We ran PBEsol on HgAlSbSe [R3m] and found that its lowest zone-centre optic mode frequency (negative when imaginary) is 28.88 cm⁻¹.